Computed values

| compound | system | theory | remark | result |
|---|---|---|---|---|
| (110) face of silicon in which every outermost atom carries one hydrogen atom | reaction Si-H* + SiH3Me → Si-SiH2Me* + H2 (SiH3Me = methylsilane), 1.25 nm² cell | ωB97M-V//r2SCAN+rVV10 | not checked against measurements | reaction energy (from the separated reactants to the adsorbed products) -0.04 eV; reaction energy (from the separated reactants to the separated products) 0.01 eV; desorption energy of the gaseous product 0.05 eV |
| surface reaction CHNH_ads → CH_ads + NH_ads over Ru(0001) | - | RPBE//rev-vdW-DF2 | not checked against measurements | reaction energy (each species adsorbed separately) -0.88 eV |
| the reaction CCHCHC* → 2 CHC* on N/Ti-terminated TiN(100) | - | RPBE//rev-vdW-DF2 | not checked against measurements | reaction energy (each species adsorbed separately) 0.30 eV |
| a-HfO2 (6.7 OH/nm²) | reaction O-H* + HfCp(NMe2)3 → O-Hf(C5H5)(NMe2)2* + HNMe2 (HfCp(NMe2)3 = (cyclopentadienyl)tris(dimethylamido)hafnium) at a full inhibitor layer of trichloro(propyl)silane (bound by Si(nPr)Cl3 + H* → SiC3H7Cl2* + HCl; 2.5 per nm²), 1.19 nm² cell | optB88-vdW//r2SCAN+rVV10 | not checked against measurements; a spectator ligand has slipped on or left its metal; one patch of a glass that a learned potential made | reaction energy (from the separated reactants to the adsorbed products) 0.88 eV |
| SiH2SiH2* → 2 SiH2* on Si-terminated NbSi2(10-12) | - | optB88-vdW//rev-vdW-DF2 | not checked against measurements; an adsorbate has partly split | reaction energy (each species adsorbed separately) 0.01 eV |
| SiBrI3* → SiI3* + Br* on Si-terminated TiSi(210) (b < c < a) | - | optB88-vdW//rev-vdW-DF2 | not checked against measurements; an adsorbate has partly split | reaction energy (each species adsorbed separately) -0.71 eV |
| elementary step SiCl4* → SiCl3* + Cl* on the Si termination of tetragonal MoSi2(112) at 7.3 nm⁻² N precoverage | 1.24 nm² cell | RPBE//rev-vdW-DF2 | not checked against measurements; the surface itself rearranges; the layer rearranges into a lower form than its reference; the layer has a lower arrangement that the search missed; may include a further rebuilding of the surface | reaction energy (each species adsorbed separately) -0.70 eV |
| surface reaction CH2NH* → CHNH* + H* on the Si-terminated MnP-type RhSi(011) surface (axes b < a < c) | - | r2SCAN+rVV10//rev-vdW-DF2 | not checked against measurements | reaction energy (each species adsorbed separately) 0.06 eV |
| reaction RhCp(CO)2* → Rh(CO)2* + (Cp)* on Rh(211) | - | rev-vdW-DF2 | this method puts whole depositions too far uphill; a bond is so stretched that an adsorbate may be little more than its pieces | reaction energy (each species adsorbed separately) -0.16 eV |
| Al(CH3)2Br* → Al(CH3)2* + Br* on Mo(321) | - | r2SCAN+rVV10//rev-vdW-DF2 | this method puts whole depositions too far uphill | reaction energy (each species adsorbed separately) -0.69 eV |
| surface reaction SiI(CH3)3_ads → SiI(CH3)2_ads + CH3_ads over Cu(111) | - | optB88-vdW//rev-vdW-DF2 | not checked against measurements; an adsorbate has partly split | reaction energy (each species adsorbed separately) 0.42 eV |
| Al(N(CH3)3)* decomposition to Al* and N(CH3)3* on aluminum-terminated Al3Ta(110) | - | RPBE//rev-vdW-DF2 | this method puts whole depositions too far uphill | reaction energy (each species adsorbed separately) -0.23 eV |
| SiH2CH3* dissociation to SiHCH3* + H* on the NiSi(111) surface exposing both Ni and Si | - | rev-vdW-DF2 | not checked against measurements | reaction energy (each species adsorbed separately) -0.46 eV |
| the reaction (MeCp)* → cyclo[C(CH2)CHCHCHCH]* + H* on Si-terminated PtSi(011) (axes b < a < c) | - | RPBE//rev-vdW-DF2 | not checked against measurements | reaction energy (each species adsorbed separately) -0.60 eV |
| a-Si3N4 surface at coverages of 4.3 nm⁻² for NH2 and 4.3 nm⁻² for NH | etch step (*N)2SiF2 + HF(g) → (*N)SiF3 + *NH (HF breaking the Si-N back bond; once the site has reacted with 1 HF), at the Si that starts bonded to F at 1.59, F at 1.61, N at 1.73 and N at 1.75 Å, whose 1.73 Å bond breaks, 1.16 nm² cell | rev-vdW-DF2//r2SCAN+rVV10 | not checked against measurements; one patch of a glass that a learned potential made; one site of one small amorphous model; other bonds change too; the surface is metastable, as it has a lower form | reaction energy (from the separated reactants to the product, at the best site found) -1.27 eV |
| amorphous SiO2 with 4.1 OH per nm² | reaction O-H* + Ru(EtCp)2 → O-Ru(EtCp)* + EtCpH (Ru(EtCp)2 = bis(ethylcyclopentadienyl)ruthenium) at a full inhibitor layer of butanoic acid (bound by nPrCOOH + OH* → C4H7O2* + H2O; 3.4 per nm²), less one molecule per cell,, 1.45 nm² cell | HSE06-D3(BJ)//r2SCAN+rVV10 | not checked against measurements; one patch of a glass that a learned potential made; the separated products may be too high; the slab has a lower form | reaction energy (from the separated reactants to the separated products) 1.68 eV |
| the reaction CH3C(CH)CH2* → CH3C(CH)CH* + H* on Al/Rh-terminated RhAl(110) | - | rev-vdW-DF2 | not checked against measurements | reaction energy (each species adsorbed separately) 0.06 eV |
| SiF4* → SiF3* + F* on W(110) | - | rev-vdW-DF2 | not checked against measurements | reaction energy (each species adsorbed separately) -0.86 eV |
| reaction Mo(N(CH3)2)2(NH)* → Mo(HN(CH3)2)(N(CH3)2)N* on Mo/N-terminated β-Mo2N(001) | - | RPBE//rev-vdW-DF2 | this method puts whole depositions too far uphill | reaction energy (each species adsorbed separately) -0.01 eV |
| bare (0001) face of cobalt | reaction Hacac → C5H7O2* + H* (by C-H scission; Hacac = acetylacetone (enol)), 0.84 nm² cell | RPBE//r2SCAN+rVV10 | not checked against measurements | reaction energy (from the separated reactants to the adsorbed products, with the surface annealed) 0.62 eV |
| a-Al2O3 (7.2 OH/nm²) | reaction [C4H10O3Si]H* + MoO2Cl2 → [C4H10O3Si]MoO2Cl* + HCl at a full inhibitor layer of butyltrihydroxysilane (bound by Si(nBu)(OH)3 + OH* → SiC4H11O3* + H2O; 3.6 per nm²), less one molecule per cell,, 1.11 nm² cell | rev-vdW-DF2//r2SCAN+rVV10 | not checked against measurements; one patch of a glass that a learned potential made; the reference layer relaxed to a lower form; the separated products may be too high; the slab has a lower form | reaction energy (from the separated reactants to the separated products) 0.19 eV |
| wurtzite CoO(0001) with 5.7 bridging OH per nm² (a model of cobalt's native oxide) | reaction O-H* + Hf(NEtMe)4 → O-Hf(NEtMe)3* + HNEtMe (Hf(NEtMe)4 = tetrakis(ethylmethylamido)hafnium), 1.40 nm² cell | HSE06-D3(BJ)//r2SCAN+rVV10 | not checked against measurements | reaction energy (from the separated reactants to the adsorbed products) -3.04 eV; reaction energy (from the separated reactants to the separated products) -2.42 eV; desorption energy of the gaseous product 0.61 eV |
| NiAl (110), bare | reaction Mo(CO)6 → Mo(CO)5* + CO*, 0.92 nm² cell | optB88-vdW//r2SCAN+rVV10 | not checked against measurements | reaction energy (from the separated reactants to the adsorbed products, with the surface annealed) -1.48 eV |
| elementary step Al(N(CH3)2)2* + ScI3* → Al(N(CH3)2)2I* + ScI2* on Al3Sc(111) with mixed Al/Sc termination | - | rev-vdW-DF2 | this method puts whole depositions too far uphill | reaction energy (each species adsorbed separately) 0.80 eV |
| *CH3 + *O → *CH2 + *OH on Ir(111) | - | rev-vdW-DF2 | not checked against measurements | reaction energy (each species adsorbed separately) 0.17 eV |
| SiClN(C(CH3)(NCH(CH3)2))(CH(CH3)2)* dissociation on Si-terminated CoSi2(111) (forming SiN(C(CH3)(NCH(CH3)2))(CH(CH3)2)* + Cl*) | - | optB88-vdW//rev-vdW-DF2 | not checked against measurements | reaction energy (each species adsorbed separately) 0.00 eV |
| otherwise clean AlN(10-10) | reaction In(CH3)3(g) + NH2* → NH(In(CH3)2)* + CH4(g) (exchange with a surface group; the two bonds swap partners) at a surface Al atom, a neighbouring N bears H, 1.23 nm² cell | HSE06-D3(BJ)//r2SCAN+rVV10 | not checked against measurements; other bonds change too; the reference surface relaxed to a lower form; the surface rearranged as it relaxed | reaction energy (from the separated reactants to the separated products) -1.75 eV; reaction energy (from the separated reactants to the adsorbed products, before desorption) -2.07 eV; desorption energy of the gaseous product 0.33 eV |
| *WI2 → *WI + *I on t-WSi2(112) (tetragonal phase, Si-terminated) | - | r2SCAN+rVV10//rev-vdW-DF2 | this method puts whole depositions too far uphill | reaction energy (each species adsorbed separately) -0.02 eV |
| amorphous phase of HfSiO4 | reaction Hf-O + HCl → Hf-Cl + H-O of one molecule with one Hf-O bond, at one 2.16 Å bond picked as typical, with the attacked Hf bonded to 7 O, and the leaving O to 1 Si and 2 Hf at angles of 91° and 137° to the bond | r2SCAN+rVV10 | this method missed its lab check on reaction energies; a learned potential made the glass; the search is unsure in glasses with a metal; the attacked bond doesn't fully break | reaction energy (from the free gas and the empty glass, negative if favourable) 0.35 eV |
| loss of one Cl atom from adsorbed CH3Cl to the surface, forming CH3* and Cl*, on Si-terminated TiSi2 (C54) (111) | - | RPBE//rev-vdW-DF2 | not checked against measurements | reaction energy (each species adsorbed separately) -1.20 eV |
| hydroxylated wurtzite ZnO(0001), with 5.6 bridging OH per nm² | reaction BuSH → SBu* + H* (by S-H scission; BuSH = butanethiol), 1.08 nm² cell | r2SCAN+rVV10 | not checked against measurements; other bonds change too; the polar slab has an unscreened field | reaction energy (from the separated reactants to the adsorbed products) -2.05 eV |
| surface decomposition of AlHF* to AlF* + H* on the Al termination of RuAl(100) | - | rev-vdW-DF2 | this method puts whole depositions too far uphill | reaction energy (each species adsorbed separately) 0.60 eV |